{"formula": "FeTiSbO6", "sg": "R3, rhombohedral", "xc": "r2SCAN+U", "shear modulus [GPa]": 89.7, "Young's modulus [GPa]": 226}
{"formula": "ZrV2B2 (zirconium vanadium boride)", "sg": "Cmmm, orthorhombic", "xc": "PBE", "shear modulus [GPa]": 106, "Young's modulus [GPa]": 266}
{"formula": "PtZnGa", "sg": "Pnma", "xc": "r2SCAN", "shear modulus [GPa]": 48, "Young's modulus [GPa]": 130}
{"formula": "LaNiSi", "sg": "I41md", "xc": "r2SCAN", "shear modulus [GPa]": 34, "Young's modulus [GPa]": 92}
{"formula": "CrHfF6", "sg": "P-1", "xc": "r2SCAN+U", "shear modulus [GPa]": 14.5, "Young's modulus [GPa]": 28}
{"formula": "Zr4FeNi", "sg": "I422", "xc": "r2SCAN", "shear modulus [GPa]": 21, "Young's modulus [GPa]": 59}
{"formula": "RbNaV2O6 (rubidium sodium vanadium oxide)", "sg": "P-4, tetragonal", "xc": "r2SCAN", "shear modulus [GPa]": 9, "Young's modulus [GPa]": 22}
{"formula": "WB3P5", "sg": "P63mc, hexagonal", "case": "spin-paired calculation", "xc": "r2SCAN", "shear modulus [GPa]": 143, "Young's modulus [GPa]": 332}
{"formula": "Y3BeB5 (yttrium beryllium boride)", "sg": "P-62m, hexagonal", "xc": "PBE", "shear modulus [GPa]": 122, "Young's modulus [GPa]": 285}
{"formula": "Cu3Au-type Pt3Sn", "xc": "PBE", "shear modulus [GPa]": 57.4, "Young's modulus [GPa]": 157}
{"formula": "Sc-Pt-Al compound ScPtAl2", "sg": "Cmcm, orthorhombic", "xc": "r2SCAN", "shear modulus [GPa]": 65, "Young's modulus [GPa]": 165}
{"formula": "LiSc2Be3Si3 (lithium scandium beryllium silicide)", "sg": "P63/mcm, hexagonal", "xc": "r2SCAN", "shear modulus [GPa]": 64, "Young's modulus [GPa]": 152}
{"formula": "Ti2TcZn", "sg": "Fm-3m", "xc": "r2SCAN", "shear modulus [GPa]": 57, "Young's modulus [GPa]": 154}
{"formula": "YbBe2As2 (ytterbium beryllium arsenide)", "sg": "P-3m1, trigonal", "xc": "r2SCAN", "shear modulus [GPa]": 52.7, "Young's modulus [GPa]": 129}
{"formula": "Pd-Pb-Sn compound Pd2PbSn3", "sg": "Fmm2, orthorhombic", "xc": "r2SCAN", "shear modulus [GPa]": 27, "Young's modulus [GPa]": 74}
{"formula": "K-Pt-Zn compound KPt2Zn2", "sg": "P-3m1, trigonal", "xc": "r2SCAN", "shear modulus [GPa]": 7, "Young's modulus [GPa]": 21}